Computed values

unimolecular rate theory on ωB97M(2)//PBE0-D3(BJ) predicts that gaseous Al(CH3)3 (N2 bath gas at 100 Pa, reactant at 10 Pa) (remark: the same calculation in ωB97M-V missed its lab check on main-group rates) has a log10 of the upper limit to the total single-step unimolecular decomposition rate in s⁻¹ at 100 °C of -31.6, a log10 of the upper limit to the total single-step unimolecular decomposition rate in s⁻¹ at 200 °C of -21.1, a log10 of the upper limit to the total single-step unimolecular decomposition rate in s⁻¹ at 300 °C of -14.3, a log10 of the upper limit to the total single-step unimolecular decomposition rate in s⁻¹ at 400 °C of -9.6 and a T at which k_uni,max = 0.01 s⁻¹ (upper bound, all one-step unimolecular decomposition channels) of 660 °C. unimolecular rate theory on ωB97M(2)//PBE0-D3(BJ) gives gaseous Al(CH3)2Cl (N2 bath gas at 100 Pa, reactant at 10 Pa) (remark: the same calculation in ωB97M-V missed its lab check on main-group rates; faster routes may be missing) a log10 of the upper limit to the total single-step unimolecular decomposition rate in s⁻¹ at 100 °C of -33.4, a log10 of the upper limit to the total single-step unimolecular decomposition rate in s⁻¹ at 200 °C of -21.3, a log10 of the upper limit to the total single-step unimolecular decomposition rate in s⁻¹ at 300 °C of -14.4, a log10 of the upper limit to the total single-step unimolecular decomposition rate in s⁻¹ at 400 °C of -9.6 and a T at which k_uni,max = 0.01 s⁻¹ (upper bound, all one-step unimolecular decomposition channels) of 665 °C. unimolecular rate theory on PBE0-D3(BJ) predicts that gaseous ScCp3 (N2 bath gas at 100 Pa, reactant at 10 Pa) (remark: the same calculation in ωB97M-V missed its lab check on main-group rates) has a log10 of the upper limit to the total single-step unimolecular decomposition rate in s⁻¹ at 100 °C of -18.2, a log10 of the upper limit to the total single-step unimolecular decomposition rate in s⁻¹ at 200 °C of -9.8, a log10 of the upper limit to the total single-step unimolecular decomposition rate in s⁻¹ at 300 °C of -4.4, a log10 of the upper limit to the total single-step unimolecular decomposition rate in s⁻¹ at 400 °C of -0.6 and a T at which k_uni,max = 0.01 s⁻¹ (upper bound, all one-step unimolecular decomposition channels) of 360 °C. unimolecular rate theory on ωB97M(2)//PBE0-D3(BJ) gives gaseous MoO2F (N2 bath gas at 100 Pa, reactant at 10 Pa) (remark: the same calculation in ωB97M-V missed its lab check on main-group rates) a log10 of the upper limit to the total single-step unimolecular decomposition rate in s⁻¹ at 100 °C of -65.5, a log10 of the upper limit to the total single-step unimolecular decomposition rate in s⁻¹ at 200 °C of -48.9, a log10 of the upper limit to the total single-step unimolecular decomposition rate in s⁻¹ at 300 °C of -38.1 and a log10 of the upper limit to the total single-step unimolecular decomposition rate in s⁻¹ at 400 °C of -30.6. unimolecular rate theory on r²SCAN-D4//PBE0-D3(BJ) predicts that gaseous Ni(iPr-dad)2 (10 Pa in 100 Pa of N2, iPr-dad: 1,4-diisopropyl-1,4-diazabutadiene) (remark: the same calculation in ωB97M-V missed its lab check on main-group rates; the fastest channel needs a change of spin, so may be far slower; a ground state's spin is unsure) has a log10 of the upper limit to the total single-step unimolecular decomposition rate in s⁻¹ at 100 °C of -9.1, a log10 of the upper limit to the total single-step unimolecular decomposition rate in s⁻¹ at 200 °C of -3.1, a log10 of the upper limit to the total single-step unimolecular decomposition rate in s⁻¹ at 300 °C of 0.8, a log10 of the upper limit to the total single-step unimolecular decomposition rate in s⁻¹ at 400 °C of 3.5 and a T at which k_uni,max = 0.01 s⁻¹ (upper bound, all one-step unimolecular decomposition channels) of 225 °C. unimolecular rate theory on r²SCAN-D4//PBE0-D3(BJ) predicts that gaseous NbI4 (N2 bath gas at 100 Pa, reactant at 10 Pa) (remark: the same calculation in ωB97M-V missed its lab check on main-group rates) has a log10 of the upper limit to the total single-step unimolecular decomposition rate in s⁻¹ at 100 °C of -21.9, a log10 of the upper limit to the total single-step unimolecular decomposition rate in s⁻¹ at 200 °C of -14.2, a log10 of the upper limit to the total single-step unimolecular decomposition rate in s⁻¹ at 300 °C of -9.4, a log10 of the upper limit to the total single-step unimolecular decomposition rate in s⁻¹ at 400 °C of -6.2 and a T at which k_uni,max = 0.01 s⁻¹ (upper bound, all one-step unimolecular decomposition channels) of 605 °C. unimolecular rate theory on PBE0-D3(BJ) predicts that gaseous cyclo[C(CH2CH3)(SiI3)CHCHCHCH] (N2 bath gas at 100 Pa, reactant at 10 Pa) (remark: the same calculation in ωB97M-V missed its lab check on main-group rates; faster routes may be missing) has a log10 of the upper limit to the total single-step unimolecular decomposition rate in s⁻¹ at 100 °C of -14.5, a log10 of the upper limit to the total single-step unimolecular decomposition rate in s⁻¹ at 200 °C of -7.0, a log10 of the upper limit to the total single-step unimolecular decomposition rate in s⁻¹ at 300 °C of -2.1, a log10 of the upper limit to the total single-step unimolecular decomposition rate in s⁻¹ at 400 °C of 1.3 and a T at which k_uni,max = 0.01 s⁻¹ (upper bound, all one-step unimolecular decomposition channels) of 305 °C. unimolecular rate theory on PBE0-D3(BJ) predicts that gaseous CH3CH2CHCH2 (N2 bath gas at 100 Pa, reactant at 10 Pa) (remark: the same calculation in ωB97M-V missed its lab check on main-group rates; faster routes may be missing) has a log10 of the upper limit to the total single-step unimolecular decomposition rate in s⁻¹ at 100 °C of -23.8, a log10 of the upper limit to the total single-step unimolecular decomposition rate in s⁻¹ at 200 °C of -14.9, a log10 of the upper limit to the total single-step unimolecular decomposition rate in s⁻¹ at 300 °C of -9.0, a log10 of the upper limit to the total single-step unimolecular decomposition rate in s⁻¹ at 400 °C of -5.0 and a T at which k_uni,max = 0.01 s⁻¹ (upper bound, all one-step unimolecular decomposition channels) of 500 °C. unimolecular rate theory on ωB97M(2)//PBE0-D3(BJ) predicts that gaseous SiCl3F (N2 bath gas at 100 Pa, reactant at 10 Pa) (remark: the same calculation in ωB97M-V missed its lab check on main-group rates) has a log10 of the upper limit to the total single-step unimolecular decomposition rate in s⁻¹ at 100 °C of -48.4, a log10 of the upper limit to the total single-step unimolecular decomposition rate in s⁻¹ at 200 °C of -34.8, a log10 of the upper limit to the total single-step unimolecular decomposition rate in s⁻¹ at 300 °C of -26.1 and a log10 of the upper limit to the total single-step unimolecular decomposition rate in s⁻¹ at 400 °C of -20.1. unimolecular rate theory on ωB97M(2)//PBE0-D3(BJ) gives gaseous Ir(acac)(CO)2 (10 Pa in 100 Pa of N2, acac: acetylacetonate) (remark: the same calculation in ωB97M-V missed its lab check on main-group rates) a log10 of the upper limit to the total single-step unimolecular decomposition rate in s⁻¹ at 100 °C of -22.4, a log10 of the upper limit to the total single-step unimolecular decomposition rate in s⁻¹ at 200 °C of -13.7, a log10 of the upper limit to the total single-step unimolecular decomposition rate in s⁻¹ at 300 °C of -8.1, a log10 of the upper limit to the total single-step unimolecular decomposition rate in s⁻¹ at 400 °C of -4.2 and a T at which k_uni,max = 0.01 s⁻¹ (upper bound, all one-step unimolecular decomposition channels) of 475 °C. unimolecular rate theory on ωB97M(2)//PBE0-D3(BJ) predicts that gaseous Cu(P(CH3)3)(acac) (10 Pa in 100 Pa of N2, acac: acetylacetonate) (remark: the same calculation in ωB97M-V missed its lab check on main-group rates) has a log10 of the upper limit to the total single-step unimolecular decomposition rate in s⁻¹ at 100 °C of -8.6, a log10 of the upper limit to the total single-step unimolecular decomposition rate in s⁻¹ at 200 °C of -3.1, a log10 of the upper limit to the total single-step unimolecular decomposition rate in s⁻¹ at 300 °C of 0.6, a log10 of the upper limit to the total single-step unimolecular decomposition rate in s⁻¹ at 400 °C of 3.1 and a T at which k_uni,max = 0.01 s⁻¹ (upper bound, all one-step unimolecular decomposition channels) of 225 °C. unimolecular rate theory on ωB97M(2)//PBE0-D3(BJ) predicts that gaseous CHCCHCCHCHO (10 Pa in 100 Pa of N2) (remark: the same calculation in ωB97M-V missed its lab check on main-group rates; faster routes may be missing) has a log10 of the upper limit to the total single-step unimolecular decomposition rate in s⁻¹ at 100 °C of -22.3, a log10 of the upper limit to the total single-step unimolecular decomposition rate in s⁻¹ at 200 °C of -13.6, a log10 of the upper limit to the total single-step unimolecular decomposition rate in s⁻¹ at 300 °C of -7.8, a log10 of the upper limit to the total single-step unimolecular decomposition rate in s⁻¹ at 400 °C of -3.9 and a T at which k_uni,max = 0.01 s⁻¹ (upper bound, all one-step unimolecular decomposition channels) of 465 °C. unimolecular rate theory on PBE0-D3(BJ) gives gaseous CH2ICHO (N2 bath gas at 100 Pa, reactant at 10 Pa) (remark: the same calculation in ωB97M-V missed its lab check on main-group rates; faster routes may be missing) a log10 of the upper limit to the total single-step unimolecular decomposition rate in s⁻¹ at 100 °C of -12.0, a log10 of the upper limit to the total single-step unimolecular decomposition rate in s⁻¹ at 200 °C of -6.6, a log10 of the upper limit to the total single-step unimolecular decomposition rate in s⁻¹ at 300 °C of -3.2, a log10 of the upper limit to the total single-step unimolecular decomposition rate in s⁻¹ at 400 °C of -0.9 and a T at which k_uni,max = 0.01 s⁻¹ (upper bound, all one-step unimolecular decomposition channels) of 350 °C. unimolecular rate theory on CCSD(T)//PBE0-D3(BJ) predicts that gaseous Rh(EtCp)(chd) (10 Pa in 100 Pa of N2, chd: 1,3-cyclohexadiene) (remark: the same calculation in ωB97M-V missed its lab check on main-group rates; faster routes may be missing; the fastest channel needs a change of spin, so may be far slower) has a log10 of the upper limit to the total single-step unimolecular decomposition rate in s⁻¹ at 100 °C of -29.5, a log10 of the upper limit to the total single-step unimolecular decomposition rate in s⁻¹ at 200 °C of -18.8, a log10 of the upper limit to the total single-step unimolecular decomposition rate in s⁻¹ at 300 °C of -11.8, a log10 of the upper limit to the total single-step unimolecular decomposition rate in s⁻¹ at 400 °C of -6.9 and a T at which k_uni,max = 0.01 s⁻¹ (upper bound, all one-step unimolecular decomposition channels) of 545 °C. unimolecular rate theory on CCSD(T)//PBE0-D3(BJ) gives gaseous CH3C(CH3)NCCH (N2 bath gas at 100 Pa, reactant at 10 Pa) (remark: the same calculation in ωB97M-V missed its lab check on main-group rates; faster routes may be missing) a log10 of the upper limit to the total single-step unimolecular decomposition rate in s⁻¹ at 100 °C of -34.6, a log10 of the upper limit to the total single-step unimolecular decomposition rate in s⁻¹ at 200 °C of -23.6, a log10 of the upper limit to the total single-step unimolecular decomposition rate in s⁻¹ at 300 °C of -16.3, a log10 of the upper limit to the total single-step unimolecular decomposition rate in s⁻¹ at 400 °C of -11.1 and a T at which k_uni,max = 0.01 s⁻¹ (upper bound, all one-step unimolecular decomposition channels) of 690 °C. unimolecular rate theory on CCSD(T)//PBE0-D3(BJ) predicts that gaseous CoCp2 (N2 bath gas at 100 Pa, reactant at 10 Pa) (remark: the same calculation in ωB97M-V missed its lab check on main-group rates; a large T1 diagnostic; a ground state's spin is unsure) has a log10 of the upper limit to the total single-step unimolecular decomposition rate in s⁻¹ at 100 °C of -38.6, a log10 of the upper limit to the total single-step unimolecular decomposition rate in s⁻¹ at 200 °C of -26.2, a log10 of the upper limit to the total single-step unimolecular decomposition rate in s⁻¹ at 300 °C of -18.1, a log10 of the upper limit to the total single-step unimolecular decomposition rate in s⁻¹ at 400 °C of -12.4 and a T at which k_uni,max = 0.01 s⁻¹ (upper bound, all one-step unimolecular decomposition channels) of 720 °C. unimolecular rate theory on ωB97M(2)//PBE0-D3(BJ) predicts that gaseous NbI5 (N2 bath gas at 100 Pa, reactant at 10 Pa) (remark: the same calculation in ωB97M-V missed its lab check on main-group rates) has a log10 of the upper limit to the total single-step unimolecular decomposition rate in s⁻¹ at 100 °C of -2.8, a log10 of the upper limit to the total single-step unimolecular decomposition rate in s⁻¹ at 200 °C of 0.5, a log10 of the upper limit to the total single-step unimolecular decomposition rate in s⁻¹ at 300 °C of 2.4, a log10 of the upper limit to the total single-step unimolecular decomposition rate in s⁻¹ at 400 °C of 3.7 and a T at which k_uni,max = 0.01 s⁻¹ (upper bound, all one-step unimolecular decomposition channels) of 120 °C. unimolecular rate theory on CCSD(T)//PBE0-D3(BJ) gives gaseous SiBrI3 (N2 bath gas at 100 Pa, reactant at 10 Pa) (remark: the same calculation in ωB97M-V missed its lab check on main-group rates) a log10 of the upper limit to the total single-step unimolecular decomposition rate in s⁻¹ at 100 °C of -21.8, a log10 of the upper limit to the total single-step unimolecular decomposition rate in s⁻¹ at 200 °C of -14.3, a log10 of the upper limit to the total single-step unimolecular decomposition rate in s⁻¹ at 300 °C of -9.5, a log10 of the upper limit to the total single-step unimolecular decomposition rate in s⁻¹ at 400 °C of -6.2 and a T at which k_uni,max = 0.01 s⁻¹ (upper bound, all one-step unimolecular decomposition channels) of 605 °C. unimolecular rate theory on PBE0-D3(BJ) predicts that gaseous CH2CO (10 Pa in 100 Pa of N2) (remark: the same calculation in ωB97M-V missed its lab check on main-group rates; faster routes may be missing; the fastest channel needs a change of spin, so may be far slower) has a log10 of the upper limit to the total single-step unimolecular decomposition rate in s⁻¹ at 100 °C of -35.8, a log10 of the upper limit to the total single-step unimolecular decomposition rate in s⁻¹ at 200 °C of -25.5, a log10 of the upper limit to the total single-step unimolecular decomposition rate in s⁻¹ at 300 °C of -18.8 and a log10 of the upper limit to the total single-step unimolecular decomposition rate in s⁻¹ at 400 °C of -14.2. unimolecular rate theory on ωB97M-V//PBE0-D3(BJ) gives gaseous Al(CH2CHCH2)(CH3)2 (10 Pa in 100 Pa of N2) (remark: this method missed its lab check on main-group rates) a log10 of the upper limit to the total single-step unimolecular decomposition rate in s⁻¹ at 100 °C of -13.2, a log10 of the upper limit to the total single-step unimolecular decomposition rate in s⁻¹ at 200 °C of -7.6, a log10 of the upper limit to the total single-step unimolecular decomposition rate in s⁻¹ at 300 °C of -4.0, a log10 of the upper limit to the total single-step unimolecular decomposition rate in s⁻¹ at 400 °C of -1.4 and a T at which k_uni,max = 0.01 s⁻¹ (upper bound, all one-step unimolecular decomposition channels) of 375 °C. unimolecular rate theory on ωB97M(2)//PBE0-D3(BJ) gives gaseous Ru(cymene)(chd) (10 Pa in 100 Pa of N2, chd: 1,3-cyclohexadiene, cymene: p-cymene) (remark: the same calculation in ωB97M-V missed its lab check on main-group rates; faster routes may be missing) a log10 of the upper limit to the total single-step unimolecular decomposition rate in s⁻¹ at 100 °C of -27.7, a log10 of the upper limit to the total single-step unimolecular decomposition rate in s⁻¹ at 200 °C of -17.7, a log10 of the upper limit to the total single-step unimolecular decomposition rate in s⁻¹ at 300 °C of -11.2, a log10 of the upper limit to the total single-step unimolecular decomposition rate in s⁻¹ at 400 °C of -6.6 and a T at which k_uni,max = 0.01 s⁻¹ (upper bound, all one-step unimolecular decomposition channels) of 545 °C. unimolecular rate theory on PBE0-D3(BJ) gives gaseous WCl3 (N2 bath gas at 100 Pa, reactant at 10 Pa) (remark: the same calculation in ωB97M-V missed its lab check on main-group rates; a ground state's spin is unsure) a log10 of the upper limit to the total single-step unimolecular decomposition rate in s⁻¹ at 100 °C of -45.2, a log10 of the upper limit to the total single-step unimolecular decomposition rate in s⁻¹ at 200 °C of -33.0, a log10 of the upper limit to the total single-step unimolecular decomposition rate in s⁻¹ at 300 °C of -25.0 and a log10 of the upper limit to the total single-step unimolecular decomposition rate in s⁻¹ at 400 °C of -19.5. unimolecular rate theory on r²SCAN-D4//PBE0-D3(BJ) predicts that gaseous CH3CH(CH3)CH3 (N2 bath gas at 100 Pa, reactant at 10 Pa) (remark: the same calculation in ωB97M-V missed its lab check on main-group rates; faster routes may be missing) has a log10 of the upper limit to the total single-step unimolecular decomposition rate in s⁻¹ at 100 °C of -25.9, a log10 of the upper limit to the total single-step unimolecular decomposition rate in s⁻¹ at 200 °C of -16.2, a log10 of the upper limit to the total single-step unimolecular decomposition rate in s⁻¹ at 300 °C of -9.9, a log10 of the upper limit to the total single-step unimolecular decomposition rate in s⁻¹ at 400 °C of -5.5 and a T at which k_uni,max = 0.01 s⁻¹ (upper bound, all one-step unimolecular decomposition channels) of 510 °C. unimolecular rate theory on ωB97M(2)//PBE0-D3(BJ) predicts that gaseous iPr-dad (10 Pa in 100 Pa of N2, iPr-dad: 1,4-diisopropyl-1,4-diazabutadiene) (remark: the same calculation in ωB97M-V missed its lab check on main-group rates; faster routes may be missing) has a log10 of the upper limit to the total single-step unimolecular decomposition rate in s⁻¹ at 100 °C of -23.0, a log10 of the upper limit to the total single-step unimolecular decomposition rate in s⁻¹ at 200 °C of -14.0, a log10 of the upper limit to the total single-step unimolecular decomposition rate in s⁻¹ at 300 °C of -8.0, a log10 of the upper limit to the total single-step unimolecular decomposition rate in s⁻¹ at 400 °C of -3.8 and a T at which k_uni,max = 0.01 s⁻¹ (upper bound, all one-step unimolecular decomposition channels) of 455 °C. unimolecular rate theory on ωB97M(2)//PBE0-D3(BJ) gives gaseous WO2Br (10 Pa in 100 Pa of N2) (remark: the same calculation in ωB97M-V missed its lab check on main-group rates) a log10 of the upper limit to the total single-step unimolecular decomposition rate in s⁻¹ at 100 °C of -43.1, a log10 of the upper limit to the total single-step unimolecular decomposition rate in s⁻¹ at 200 °C of -31.3, a log10 of the upper limit to the total single-step unimolecular decomposition rate in s⁻¹ at 300 °C of -23.7 and a log10 of the upper limit to the total single-step unimolecular decomposition rate in s⁻¹ at 400 °C of -18.5. unimolecular rate theory on CCSD(T)//PBE0-D3(BJ) predicts that gaseous Pt(MeCp)(CH3)3 (N2 bath gas at 100 Pa, reactant at 10 Pa) (remark: the same calculation in ωB97M-V missed its lab check on main-group rates; faster routes may be missing) has a log10 of the upper limit to the total single-step unimolecular decomposition rate in s⁻¹ at 100 °C of -12.7, a log10 of the upper limit to the total single-step unimolecular decomposition rate in s⁻¹ at 200 °C of -6.0, a log10 of the upper limit to the total single-step unimolecular decomposition rate in s⁻¹ at 300 °C of -1.7, a log10 of the upper limit to the total single-step unimolecular decomposition rate in s⁻¹ at 400 °C of 1.4 and a T at which k_uni,max = 0.01 s⁻¹ (upper bound, all one-step unimolecular decomposition channels) of 290 °C. unimolecular rate theory on r²SCAN-D4//PBE0-D3(BJ) gives gaseous H2O2 (N2 bath gas at 100 Pa, reactant at 10 Pa) (remark: the same calculation in ωB97M-V missed its lab check on main-group rates; faster routes may be missing) a log10 of the upper limit to the total single-step unimolecular decomposition rate in s⁻¹ at 100 °C of -16.0, a log10 of the upper limit to the total single-step unimolecular decomposition rate in s⁻¹ at 200 °C of -10.5, a log10 of the upper limit to the total single-step unimolecular decomposition rate in s⁻¹ at 300 °C of -7.0, a log10 of the upper limit to the total single-step unimolecular decomposition rate in s⁻¹ at 400 °C of -4.5 and a T at which k_uni,max = 0.01 s⁻¹ (upper bound, all one-step unimolecular decomposition channels) of 550 °C. unimolecular rate theory on ωB97M(2)//PBE0-D3(BJ) predicts that gaseous PtO (N2 bath gas at 100 Pa, reactant at 10 Pa) (remark: the same calculation in ωB97M-V missed its lab check on main-group rates; spin-orbit coupling is treated only roughly; a ground state's spin is unsure) has a log10 of the upper limit to the total single-step unimolecular decomposition rate in s⁻¹ at 100 °C of -42.9, a log10 of the upper limit to the total single-step unimolecular decomposition rate in s⁻¹ at 200 °C of -32.5, a log10 of the upper limit to the total single-step unimolecular decomposition rate in s⁻¹ at 300 °C of -25.6 and a log10 of the upper limit to the total single-step unimolecular decomposition rate in s⁻¹ at 400 °C of -20.8. unimolecular rate theory on r²SCAN-D4//PBE0-D3(BJ) predicts that gaseous HCN (N2 bath gas at 100 Pa, reactant at 10 Pa) (remark: the same calculation in ωB97M-V missed its lab check on main-group rates) has a log10 of the upper limit to the total single-step unimolecular decomposition rate in s⁻¹ at 100 °C of -62.0, a log10 of the upper limit to the total single-step unimolecular decomposition rate in s⁻¹ at 200 °C of -46.8, a log10 of the upper limit to the total single-step unimolecular decomposition rate in s⁻¹ at 300 °C of -36.9 and a log10 of the upper limit to the total single-step unimolecular decomposition rate in s⁻¹ at 400 °C of -29.9. unimolecular rate theory on PBE0-D3(BJ) predicts that gaseous AlBr2I (N2 bath gas at 100 Pa, reactant at 10 Pa) (remark: the same calculation in ωB97M-V missed its lab check on main-group rates) has a log10 of the upper limit to the total single-step unimolecular decomposition rate in s⁻¹ at 100 °C of -30.6, a log10 of the upper limit to the total single-step unimolecular decomposition rate in s⁻¹ at 200 °C of -21.5, a log10 of the upper limit to the total single-step unimolecular decomposition rate in s⁻¹ at 300 °C of -15.7 and a log10 of the upper limit to the total single-step unimolecular decomposition rate in s⁻¹ at 400 °C of -11.7. unimolecular rate theory on PBE0-D3(BJ) predicts that gaseous Si(CH3)3(OCH(CH2N(CH3)2)(CH3)) (N2 bath gas at 100 Pa, reactant at 10 Pa) (remark: the same calculation in ωB97M-V missed its lab check on main-group rates; faster routes may be missing) has a log10 of the upper limit to the total single-step unimolecular decomposition rate in s⁻¹ at 100 °C of -20.7, a log10 of the upper limit to the total single-step unimolecular decomposition rate in s⁻¹ at 200 °C of -11.7, a log10 of the upper limit to the total single-step unimolecular decomposition rate in s⁻¹ at 300 °C of -5.9, a log10 of the upper limit to the total single-step unimolecular decomposition rate in s⁻¹ at 400 °C of -1.7 and a T at which k_uni,max = 0.01 s⁻¹ (upper bound, all one-step unimolecular decomposition channels) of 390 °C. unimolecular rate theory on CCSD(T)//PBE0-D3(BJ) gives gaseous H2O (N2 bath gas at 100 Pa, reactant at 10 Pa) (remark: the same calculation in ωB97M-V missed its lab check on main-group rates) a log10 of the upper limit to the total single-step unimolecular decomposition rate in s⁻¹ at 100 °C of -60.2, a log10 of the upper limit to the total single-step unimolecular decomposition rate in s⁻¹ at 200 °C of -45.7, a log10 of the upper limit to the total single-step unimolecular decomposition rate in s⁻¹ at 300 °C of -36.3 and a log10 of the upper limit to the total single-step unimolecular decomposition rate in s⁻¹ at 400 °C of -29.6.